DFT results

* InPS [P2_1/m, #11]: DFT (PBEsol) bulk modulus 67 GPa
* HfRuIrTl [F-43m, #216]: DFT-LDA volume 16 Å³/atom
* Li2O [Pnma], +1% uniaxial strain along [010]: DFT (PBEsol) static permittivity 14; vs experiment: unstrained Li2O (Fm-3m): static permittivity 6 (at 7-15 GHz, before irradiation, microwave cavity perturbation)
* CsBr2 [C2/m, #12]: r2SCAN meta-GGA density 3.579 g/cm³, mean distance to the nearest neighbour 3.018 Å, lattice constant a 6.999 Å, lattice constant b 6.998 Å, lattice constant c 11.62 Å, β of the conventional cell 107.3 °
* antiperovskite Gd3AlC, -2.4% equibiaxial strain in (001): HSE06 hybrid DFT (remark: without LO-TO splitting) top optical phonon 298 cm-1
* Cd4S3Te [Cm], -1.5% uniaxial strain along [100], other dimensions held: PET-OMAD-S (machine-learned potential) lowest optical phonon at the zone centre (negative if imaginary) 25.18 cm⁻¹
* Cs2H2FCl3 [Fmm2, #42], +1.2% [100] uniaxial strain: HSE06 hybrid DFT calculated band gap 6.1 eV
* Mg2BeSe3 [Cc, #9]: HSEsol+SOC calculated band gap 3.6 eV
* Rh2CdIn [P4/mmm, #123]: HSE06 hybrid DFT density of states within about 0.2 eV of the Fermi level 0.300 states/eV per atom, mean Fermi velocity 6.865 10⁵ m/s, shear modulus (Hill average) 72.09 GPa, Young's modulus (Hill average) 187.9 GPa, elastic constant C11 224.4 GPa, elastic constant C12 130.1 GPa
* ScGaAlN3 [P6_3mc, #186]: BLYP calculated smallest direct gap 3.203 eV
* Cd4ZnTe5 [I-4m2]: PET-OMAD-S (machine-learned potential) volume 33 Å³/atom
* Mg4RhCu [I422, #97]: DFT-LDA (remark: doubtful: it includes the strain energy of another functional's geometry) energy of formation -0.3 eV/atom
* Ti3AuN [Pm-3m, #221], +3% biaxial strain in (001), no Poisson relaxation: DFT (PBEsol) (remark: without LO-TO splitting) top optical phonon 645 cm-1
* IrCu [R-3m]: r2SCAN meta-GGA energy of formation 0.1 eV/atom
* Sc4SiSe3 [I4/mmm, #139], +1% [100] uniaxial strain: PET-OMAD-S (machine-learned potential) (remark: without LO-TO splitting) top optical phonon 366 cm-1
* ordered Mg0.75Hg0.25S [Cmmm, #65]: WC calculated smallest direct gap 0.209 eV